Computed values

Formula; Space group; Case; Theory; Remark; Result
tetragonal tungsten disilicide; -; -; rSCAN; -; electronic density of states near the Fermi level (within about 0.2 eV) 0.078 states/eV per atom
F7 K1 V2; Cmmm; -; PBE+U; -; magnetization M 0.00 μ_B/atom
Ge1 N4 Si2; Cc; -2% biaxial strain parallel to (001); PBEsol; doubtful; hole effective mass (harmonic mean over directions) 1.259 m₀
Hf2 K1 O6 Sc1; P4/mmm; -; MS2; doubtful: it includes the strain energy of another functional's geometry; E_f -3.14 eV/atom
Ga1 In1 S3; R3c; -; PBEsol; -; volume 19.9 Å³/atom
B1 F2 Na1 O3 Zn2; R32; under 5 GPa; r2SCAN; -; "length of lattice vector a 4.788 Å; c lattice constant 15.37 Å; mass density 4.089 g cm⁻³; mean nearest-neighbor separation 1.746 Å; mean distance between the zinc site and the 4 closest atoms 1.906 Å"
nickel disilicide; Fm-3m; -; PBE; without LO-TO splitting; ω_max(Γ) 317 1/cm
S1 Se1 Sn2; Pmn21; under 4 GPa; rVV10; -; "maximum first-shell bond length around selenium 2.807 Å; relative change in volume ΔV/V0 -9.519 %"
PbSiGe2; P-4m2; on the lattice of SnSiGe2; PBEsol; -; single-crystal elastic constant C44 32.44 GPa
arsenic triiodide; R-3; under 1 GPa; LDA; -; lowest zone-center optical phonon frequency (negative if imaginary) 47.30 1/cm
Pb8 S1 Se7; Amm2; -; PBE; doubtful: it includes the strain energy of another functional's geometry; E_f -0.55 eV/atom
NbMoN2; P-6; -1.5% uniaxial strain along [11-20]; PET-OMat-S (machine-learned potential); -; volume 11.2 Å³/atom
LiGaO2; P3m1; -; PBE; -; E_f -1.85 eV/atom
tin carbide; P3m1; -; HSE06@PBE; -; calculated direct band gap 1.609 eV
Ru3Rh; Pm-3m; +2% biaxial strain in the (110) plane; PBEsol; -; volume 13.8 Å³/atom
S2 Se3 Te3 Ti4; P3m1; -; optB88-vdW; -; electronic density of states near the Fermi level (within about 0.4 eV) 0.552 states/eV per atom